r2SCAN meta-GGA predicts that Hf3Cu2Zn3 (P-62m) has a lattice constant a of 6.575 Å and a lattice constant c of 3.563 Å. r2SCAN+D3(BJ) gives As on the Se site (site 5 of 6) in TaW3S2Se6 (Pm) (1 in 12) a lattice constant a of 5.734 Å, a lattice constant b of 3.311 Å, a lattice constant c of 12.69 Å, a mean distance from the doped site to its 3 nearest neighbours of 2.546 Å and a change in volume per atom of -0.418 %. r2SCAN meta-GGA predicts that As on the S site (next to 4 Cd) in CdZnS2 (Pmm2) (1 in 12) has a lattice constant a of 3.907 Å, a lattice constant b of 12.20 Å, a lattice constant c of 5.655 Å, a mean distance from the doped site to its 4 nearest neighbours of 2.581 Å and a change in volume per atom of 0.710 %. r2SCAN meta-GGA gives K17CaSe18 (Cm) a lattice constant a of 14.84 Å, a lattice constant b of 15.39 Å and a lattice constant c of 10.67 Å.